First-principles data

When Sc4MgAl3 (P4/mmm, no. 123) is calculated with r2SCAN, the volume is 20.0 Å³/atom.
When NaCoH2BP2O9 (P2_1/c, no. 14) is calculated with r2SCAN+U, the volume is 10.6 Å³/atom.